Calculated properties

CsRbLiInH₆ (P3m1, #156) by r²SCAN+SOC => cell volume per atom 17.1 Å³ per atom
Au₂InGaO₄ (Pmma, #51) by HSE06 => theoretical minimum vertical band gap 1.027 eV
In3Al2P2Sb3 (R3m), +3% uniaxial strain along [1-100] by PBEsol => cell volume per atom 28.8 Å³ per atom
ordered Al₀.₂₅In₀.₇₅N (P-43m, #215) by PBEsol => lowest ω_opt(Γ) (< 0 if imaginary) 118.7 1/cm
CsRbH₂I₄ (I422, #97) by HSE06 (remark: doubtful) => hole effective mass m_h* harmonically averaged over directions 0.952 m_0
VPtS₃Te (P3m1, #156) by LDA => electronic DOS in a window of about ±0.2 eV centered on the Fermi energy 0.499 states/eV per atom, spin polarisation of the electronic states near the Fermi level 28.42 %, largest atomic spin magnetic moment 0.933 μ_B
ScAs₃S₆ (R3m, #160), in the ScAs₃Se₆ lattice by rVV10 => theoretical minimum vertical band gap 0.844 eV
Sc₄Si₃ (I-43d, #220) by HSE06 => theoretical bandgap 0.00 eV
BaPdGa (P-6m2, #187) by HISS => K_0 45 GPa
MgSc2CAs (P4/mmm) by PBEsol => electronic DOS in a window of about ±0.2 eV centered on the Fermi energy 0.391 states/eV per atom, G_VRH 75.72 GPa, Young's modulus (Voigt–Reuss–Hill average) 182.1 GPa, single-crystal elastic constant C11 233.4 GPa, single-crystal elastic constant C12 42.56 GPa, single-crystal elastic constant C13 39.02 GPa
Al₇As₅Sb₂ (I-4m2, #119) by PBEsol => single-crystal elastic constant C13 49.69 GPa, single-crystal elastic constant C33 96.97 GPa, single-crystal elastic constant C44 45.51 GPa, Poisson's ratio (Voigt–Reuss–Hill average) 0.271, empirical-model Hv 5.393 GPa, longitudinal sound speed in the polycrystalline material 5.396 km s⁻¹
In₅N₄As (I-4m2, #119) by PBEsol => theoretical bandgap 0.00 eV
Ta₂Pd (I4/mmm, #139) by BEEF-vdW => electronic DOS in a window of about ±0.2 eV centered on the Fermi energy 0.938 states/eV per atom, average Fermi velocity 3.770 10⁵ m/s
Zr₄AgCu (P4/mmm, #123) by PBEsol => lowest ω_opt(Γ) (< 0 if imaginary) 79.69 1/cm
Ti₂SiC (P4/mmm, #123), [100] axis strained uniaxially by +1% by HSE06 => lowest ω_opt(Γ) (< 0 if imaginary) -92.18 1/cm
TiMoN (Pmn2₁, #31) by r2SCAN => electron-phonon resistivity at 300 K 27.7 micro-ohm cm
Y₆Pb₃O₂ (I4/mmm, #139) by HSE06 (remark: without LO-TO splitting) => highest Γ-point phonon frequency 344 1/cm
BeCd₃Te₄ (P3m1, #156) by SCAN0 => theoretical bandgap 2.59 eV
CdSnN₂ (I-42d, #122) by PBEsol+SOC => cell volume per atom 15.4 Å³ per atom
Sn₃PtS₄Se₂Te₂ (P1, #1) by r²SCAN+D3(BJ) => electron band mass 0.43 m_0
Ir₃InAl₂ (P4/mmm, #123) by r2SCAN => c-axis resistivity scaling figure of merit (ρ_0λ) 10.56 10⁻¹⁶ Ω m²
Ta₆Mn₄CoPd (I4/mmm, #139) by PET-OMat-S (machine-learned potential) => lowest ω_opt(Γ) (< 0 if imaginary) 64.81 1/cm
AuBiS₂ (R-3m, #166), (0001) biaxial strain, ε_∥ = +1.5%, ε_⊥ = 0 by N12 (remark: without LO-TO splitting) => highest Γ-point phonon frequency 376 1/cm
AgZnPO₄ (I-4, #82) by r2SCAN => static relative permittivity 6.7
BaSrNb₂O₆ (Fm-3m, #225) by AM05 => theoretical bandgap 0.00 eV
BaSr₃Co₂Pd₂N₂ (Fmmm, #69), (010) biaxial strain, ε_∥ = +1%, ε_⊥ = 0 by PBEsol => electronic DOS in a window of about ±0.2 eV centered on the Fermi energy 0.440 states/eV per atom, E_strain 2.824 meV/atom, average in-plane normal stress (+ tensile, − compressive) 2.176 GPa
Zn₂SnSiP₄ (I-4, #82) by r2SCAN (remark: without LO-TO splitting) => highest Γ-point phonon frequency 458 1/cm
Ta₃Cu₂ (I4/mmm, #139) by HISS => electronic DOS in a window of about ±0.2 eV centered on the Fermi energy 0.389 states/eV per atom
CsRb₂BiF₆ (R3, #146) by HSEsol => K_0 23 GPa
ZrSi (Fm-3m) by PBEsol => electronic DOS in a window of about ±0.2 eV centered on the Fermi energy 0.248 states/eV per atom, average Fermi velocity 4.500 10⁵ m/s, G_VRH 48.04 GPa, Young's modulus (Voigt–Reuss–Hill average) 127.3 GPa, relative energy vs. the Cmcm polymorph 280.2 meV/atom, Poisson's ratio (Voigt–Reuss–Hill average) 0.325
BaAgSi3 (I4mm) by SevenNet-0 (machine-learned potential) => cell volume per atom 21.5 Å³ per atom
AuNiO₂ (R-3m, #166) by BEEF-vdW => cell volume per atom 12.0 Å³ per atom